Formula  Space group  System  Method  Substitution energy [eV]
CsCl-type CaHg  Pm-3m  In substituting for Hg, 1 in 16  GGA-PBEsol  0.20
silver aluminum telluride  I-42d  Cl_{Te} defect, 1 in every 16 substituted  r²SCAN  0.80